At the HSE06 on r²SCAN geometries level, a Ga atom (bonded to 4 O; 3.78 Å from the defect) at interstitial H (charge -1; as H on metal; nearest metals Zn at 1.6 Å, In at 1.8 Å, In at 3.4 Å, In at 3.4 Å and Zn at 3.4 Å) in amorphous InGaZnO4 (cooled at 3 K/ps) (remark: such values missed their lab check; a learned potential made the glass; usually not the lowest form at this charge; includes a lasting rearrangement of the glass) shows a C_Q (e²qQ/h) of ⁷¹Ga of 8.6 MHz.